{"formula": "GeSi5", "sg": "Pmma", "xc": "GLLB-SC", "remark": "doubtful", "electron band mass [m0]": 0.27}
{"formula": "monoclinic ordered GaP0.5As0.5", "sg": "Cm", "case": "-3% biaxial strain in (100), no Poisson relaxation", "xc": "PBEsol", "electron band mass [m0]": 0.35}
{"formula": "orthorhombic Al3P2As", "sg": "Pmm2", "case": "applied [001]–[100] shear of +3.6%", "xc": "PBE", "electron band mass [m0]": 0.31}
{"formula": "monoclinic ordered W0.5Mo0.5S2", "sg": "Cm", "case": "-3.6% (100) biaxial strain", "xc": "GLLB-SC", "remark": "doubtful", "electron band mass [m0]": 0.51}
{"formula": "orthorhombic ordered Mg0.25Cd0.75Te", "sg": "Amm2", "xc": "PBEsol", "electron band mass [m0]": 0.08}
{"formula": "monoclinic ordered Al0.5Ga1.5O3", "sg": "Cm", "case": "+2% biaxial strain in (010), no Poisson relaxation", "xc": "PBE", "electron band mass [m0]": 0.25}
{"formula": "orthorhombic BaSrPb2O6", "sg": "Pmma", "case": "Pmma-type order, 67% pairs of dissimilar atoms", "xc": "PBEsol", "electron band mass [m0]": 0.47}
{"formula": "MgZnO2", "sg": "P3m1", "case": "+1% biaxial strain in the (0001) plane", "xc": "revPBE", "electron band mass [m0]": 0.25}
{"formula": "ZrSn3S8", "case": "free-standing 2D crystal", "xc": "PBEsol", "electron band mass [m0]": 0.35}
{"formula": "monoclinic HfZr2TiO8", "sg": "Pm", "case": "uniaxial [100] strain of +2.4%", "xc": "PBE", "electron band mass [m0]": 1.23}
{"formula": "PbSb2O6-type SrSb2O6", "sg": "P-31m", "xc": "GLLB-SC", "electron band mass [m0]": 0.50}
{"formula": "orthorhombic copper antimony disulphide", "sg": "Pnma", "case": "applied [100]–[001] shear of +1.8%", "xc": "PBEsol", "electron band mass [m0]": 0.68}